DFT results

Mg4TiAg (P4/mmm) by GGA-PBEsol -> bulk elastic modulus 56 GPa
L12 ZrPt3, biaxial ε∥ = -1.5%, (001) plane by r²SCAN+rVV10 -> calculated bandgap 0.00 eV